Calculated properties

1. amorphous Si$_{18}$Ge$_{17}$Te$_{65}$: r²SCAN+rVV10 (remark: a learned potential made the glass) mass density 4.814 g cm⁻³, elastic modulus 19.4 GPa, average number of nearest neighbors per atom 2.72, bond length averaged over all bonds 2.588 angstrom, energy of formation 0.0328 eV per atom
2. amorphous B41Si40Ti19 oxide: r²SCAN+rVV10 (remark: a learned potential made the glass) mass density 2.354 g cm⁻³, elastic modulus 42.3 GPa, average cation CN 3.70, bond length averaged over all bonds 1.583 angstrom, energy of formation -2.84 eV per atom
3. amorphous 57TiO$_2$-26.6Al$_2$O$_3$-16.5HfO$_2$ (mol%): r²SCAN+rVV10 (remark: a learned potential made the glass) mass density 4.523 g cm⁻³, elastic modulus 150 GPa, average cation CN 5.34, bond length averaged over all bonds 1.920 angstrom, energy of formation -3.33 eV per atom
4. amorphous Ti83Pb17 oxide: r²SCAN+rVV10 (remark: a learned potential made the glass) mass density 4.896 g cm⁻³, elastic modulus 94.4 GPa, average cation CN 5.79, bond length averaged over all bonds 2.078 angstrom, energy of formation -3.07 eV per atom
5. amorphous 39.9Al$_2$O$_3$-30.8ZrO$_2$-29.4SiO$_2$ (mol%): r²SCAN+rVV10 (remark: a learned potential made the glass) mass density 3.586 g cm⁻³, elastic modulus 128 GPa, average cation CN 4.89, bond length averaged over all bonds 1.877 angstrom, energy of formation -3.24 eV per atom
6. amorphous Zr$_{0.53}$Mg$_{0.47}$O$_{0.612}$N$_{0.612}$: r²SCAN+rVV10 (remark: a learned potential made the glass) mass density 4.406 g cm⁻³, elastic modulus 119 GPa, average cation CN 4.90, bond length averaged over all bonds 2.104 angstrom, energy of formation -2.29 eV per atom
7. amorphous Fe$_{69}$Ni$_{14}$Zr$_9$Y$_8$: DFT-r2SCAN (remark: a learned potential made the glass) mass density 7.280 g cm⁻³, average number of nearest neighbors per atom 12.3, bond length averaged over all bonds 2.709 angstrom, energy of formation 0.0372 eV per atom
8. amorphous Ti$_{58}$Si$_{18}$B$_{13}$Zr$_{11}$: DFT-r2SCAN (remark: a learned potential made the glass) mass density 4.694 g cm⁻³, average number of nearest neighbors per atom 11.7, bond length averaged over all bonds 2.793 angstrom, energy of formation -0.358 eV per atom
9. amorphous 50Nb$_2$O$_5$-50Ta$_2$O$_5$ (mol%): r²SCAN+rVV10 (remark: a learned potential made the glass) mass density 5.816 g cm⁻³, elastic modulus 83.5 GPa, average cation CN 5.69, bond length averaged over all bonds 1.958 angstrom, energy of formation -2.93 eV per atom
10. amorphous Si70Al24B6 oxynitride with 68% N: r²SCAN+rVV10 (remark: a learned potential made the glass) mass density 2.924 g cm⁻³, elastic modulus 196 GPa, average cation CN 3.99, bond length averaged over all bonds 1.740 angstrom, energy of formation -1.65 eV per atom
11. amorphous Sb$_{60}$Se$_{30}$Te$_{10}$: r²SCAN+rVV10 (remark: a learned potential made the glass) mass density 5.789 g cm⁻³, elastic modulus 27.3 GPa, average number of nearest neighbors per atom 2.79, bond length averaged over all bonds 2.800 angstrom, energy of formation -0.0355 eV per atom
12. amorphous Ga$_{19}$Ge$_5$Se$_{43}$S$_{33}$: r²SCAN+rVV10 (remark: a learned potential made the glass) mass density 3.697 g cm⁻³, elastic modulus 19.8 GPa, bond length averaged over all bonds 2.324 angstrom, energy of formation -0.286 eV per atom
13. amorphous 73TiO$_2$-21GeO$_2$-6HfO$_2$ (mol%): r²SCAN+rVV10 (remark: a learned potential made the glass) mass density 4.365 g cm⁻³, elastic modulus 111 GPa, average cation CN 5.37, bond length averaged over all bonds 1.922 angstrom, energy of formation -2.97 eV per atom
14. amorphous Al76B24 oxide: r²SCAN+rVV10 (remark: a learned potential made the glass) mass density 2.896 g cm⁻³, elastic modulus 135 GPa, average cation CN 4.24, bond length averaged over all bonds 1.735 angstrom, energy of formation -3.04 eV per atom
15. amorphous 90.7SiO$_2$-9.3La$_2$O$_3$ (mol%): r²SCAN+rVV10 (remark: a learned potential made the glass) mass density 3.025 g cm⁻³, elastic modulus 67.6 GPa, average cation CN 4.44, bond length averaged over all bonds 1.845 angstrom, energy of formation -3.11 eV per atom
16. amorphous Si$_{29}$Se$_{71}$: r²SCAN+rVV10 (remark: a learned potential made the glass) mass density 3.391 g cm⁻³, elastic modulus 12.6 GPa, average number of nearest neighbors per atom 2.59, bond length averaged over all bonds 2.299 angstrom, energy of formation -0.346 eV per atom
17. amorphous 61.5Al$_2$O$_3$-22La$_2$O$_3$-16.5TiO$_2$ (mol%): r²SCAN+rVV10 (remark: a learned potential made the glass) mass density 4.162 g cm⁻³, elastic modulus 112 GPa, average cation CN 5.22, bond length averaged over all bonds 2.061 angstrom, energy of formation -3.39 eV per atom
18. amorphous Si$_{0.7}$Zr$_{0.21}$B$_{0.09}$O$_{1.521}$N$_{0.29}$: r²SCAN+rVV10 (remark: a learned potential made the glass) mass density 2.994 g cm⁻³, elastic modulus 85.9 GPa, average cation CN 4.23, bond length averaged over all bonds 1.750 angstrom, energy of formation -2.70 eV per atom
19. amorphous 44In$_2$O$_3$-38.8SnO$_2$-11.9SiO$_2$-5.2Ga$_2$O$_3$ (mol%): r²SCAN+rVV10 (remark: a learned potential made the glass) mass density 6.391 g cm⁻³, elastic modulus 110 GPa, average cation CN 5.60, bond length averaged over all bonds 2.092 angstrom, energy of formation -1.90 eV per atom
20. amorphous Si71Ca29 oxide: r²SCAN+rVV10 (remark: a learned potential made the glass) mass density 2.577 g cm⁻³, elastic modulus 64.0 GPa, average cation CN 4.60, bond length averaged over all bonds 1.927 angstrom, energy of formation -3.08 eV per atom
21. amorphous Ge$_{22}$As$_{13}$Se$_{55}$S$_{10}$: r²SCAN+rVV10 (remark: a learned potential made the glass) mass density 3.999 g cm⁻³, elastic modulus 14.6 GPa, average number of nearest neighbors per atom 2.57, bond length averaged over all bonds 2.373 angstrom, energy of formation -0.159 eV per atom
22. amorphous 75ZrO$_2$-25WO$_3$ (mol%): r²SCAN+rVV10 (remark: a learned potential made the glass) mass density 5.844 g cm⁻³, elastic modulus 104 GPa, average cation CN 6.21, bond length averaged over all bonds 2.077 angstrom, energy of formation -3.22 eV per atom
23. amorphous 33.8Ta$_2$O$_5$-49.6HfO$_2$-16.5Al$_2$O$_3$ (mol%): r²SCAN+rVV10 (remark: a learned potential made the glass) mass density 7.434 g cm⁻³, elastic modulus 102 GPa, average cation CN 5.60, bond length averaged over all bonds 1.985 angstrom, energy of formation -3.26 eV per atom
24. amorphous Co39Fe34B22P5: DFT-r2SCAN (remark: a learned potential made the glass) mass density 7.643 g cm⁻³, average number of nearest neighbors per atom 12.1, bond length averaged over all bonds 2.420 angstrom, energy of formation -0.0546 eV per atom